Computed values

We ran CCSD(T)//PBE0-D3(BJ) on the gas-phase reaction SiMe2(NH2)2 → SiMe(NH2)2 + Me and found that its bond dissociation enthalpy (BDE) at 298 K is 387.2 kJ mol⁻¹.